First-principles data

At the r2SCAN on r2SCAN+rVV10 geometries level, a surface N atom (bonded to 2 H and Si, and to Hf of the adsorbate; 0.1 Å above the adsorbate-free surface's top heavy atom) beside the adsorbed product of the step N-Hf(NH2)(NMe2)2* + NH3 → N-Hf(NH2)2(NMe2)* + HNMe2 (earlier: Hf(NMe2)4 binds at N-H and loses NMe2 as HNMe2, then NH3 replaces the grafted group's NMe2 with NH2, releasing HNMe2) on β-Si3N4 (0001) with surface densities of 6.0 nm⁻² for NH2 and 6.0 nm⁻² for NH (adsorbed at a surface density of 0.67 × 10¹⁴ per cm²) (remark: the product may have lower forms) shows a ground-state partial charge on N from Bader analysis of -1.61 e and a final-state Bader charge of N, including the core-hole charge of -1.43 e.
According to DFT (r2SCAN), Ir on Al's site in wurtzite AlN (space group P63mc) (charge +2) has a ⟨q_Bader⟩ over 3 N atoms at 1.9 Å from the defect centre of -1.76 e, a Q_N (Bader, single atom at r = 2.0 Å from the defect centre) of -1.84 e, a Q_N (Bader, single atom at r = 2.8 Å from the defect centre) of -2.32 e, a ⟨q_Bader⟩ over 3 Al atoms at 3.0 Å from the defect centre of 2.40 e, a ⟨q_Bader⟩ over 6 Al atoms at 3.2 Å from the defect centre of 2.40 e and a Q_Al (Bader, single atom at r = 3.3 Å from the defect centre) of 2.40 e.